FeTeCl7 (P1), at 8 GPa by DFT (r2SCAN) → theoretical band gap 1.28 eV